| Compound | Space group | Case | Theory | Result |
|---|---|---|---|---|
| Co1 Pd1 Pt2 Si4 | Pm | - | DFT (r2SCAN) | density of states within about 0.2 eV of the Fermi level 0.256 states/eV per atom |
| zinc diphosphide (ZnP2) | R3m | (11-20)-plane biaxial strain: +1% | WC | density of states within about 0.2 eV of the Fermi level 0.327 states/eV per atom; mean Fermi velocity 9.408 10⁵ m/s |
| Ag1 Al3 Cu1 | Imm2 | in the unit cell of NiCuAl3 | DFT (PBEsol) | density of states within about 0.2 eV of the Fermi level 0.365 states/eV per atom |
| Li2CaZrAs4 | P4mm | -0.75% biaxial strain in the (110) plane | DFT (LDA) | density of states within about 0.2 eV of the Fermi level 0.337 states/eV per atom |
| V3Ni | Pm-3n | -3% uniaxial strain along [111], other dimensions held | DFT (PBEsol) | density of states within about 0.2 eV of the Fermi level 1.427 states/eV per atom; energy relative to the unstrained cell 12.21 meV/atom; uniaxial stress, positive in tension -10.68 GPa |
| Cu7 Rh1 | P2/m | - | vdW-DF-C09 | density of states within about 0.2 eV of the Fermi level 0.491 states/eV per atom |
| Pt3Cu4 | R3m | at 6 GPa | LDA (VWN) | density of states within about 0.2 eV of the Fermi level 0.491 states/eV per atom |
| Al1 Mn1 Ni2 | Fm-3m | - | DFT (PBEsol) | density of states within about 0.2 eV of the Fermi level 0.667 states/eV per atom; mean Fermi velocity 4.255 10⁵ m/s; spin polarisation near the Fermi level -32.75 %; largest spin moment on one atom 3.185 μB |